When monoclinic Mn₄CrO₈ [C2/m] is calculated with r2SCAN, the net magnetic moment μ is 1.38 μB per atom.

We ran PBE on LaMnO3 [R-3c] (spins ferromagnetic) and found that its net magnetic moment μ is 0.77 μB per atom.

When hexagonal CoAl [P6̄m2] is calculated with r2SCAN+rVV10, the net magnetic moment μ is 0.45 μB per atom.

When tetragonal MnFePtCo [P4mm] is calculated with PBE, the net magnetic moment μ is 2.19 μB per atom.

We ran r2SCAN on orthorhombic ordered Rb₀.₅K₀.₅CrF₄ [Pmmn] and found that its net magnetic moment μ is 0.00 μB per atom.

When fcc Co (-1.2% isotropic strain within the (001) plane) is calculated with PW91, the net magnetic moment μ is 1.66 μB per atom. Experimentally, unstrained Co (fcc, Fm-3m) has a saturation moment per atom of 1.751 μB (extrapolated from measurements above the hcp-fcc transformation).

When monoclinic TiHf₂NbO₈ [P2] (ε_[010] = +1.5%, uniaxial) is calculated with PBEsol, the net magnetic moment μ is 0.06 μB per atom.

When Nb3MoCo8 [P-4m2] is calculated with LDA, the net magnetic moment μ is 0.00 μB per atom.

We ran r2SCAN on rutile VO₂ [P4₂/mnm] (pressurized to 3 GPa) and found that its net magnetic moment μ is 0.33 μB per atom.

We ran rVV10 on monoclinic H₄FeNiO₄ [P2/m] and found that its net magnetic moment μ is 0.60 μB per atom.

We ran r2SCAN+rVV10 on cubic Fe₅Co₃ [Im3̄m] and found that its net magnetic moment μ is 2.36 μB per atom.

When hexagonal CoPtCu₆ [P6̄m2] is calculated with r2SCAN+rVV10, the net magnetic moment μ is 0.22 μB per atom.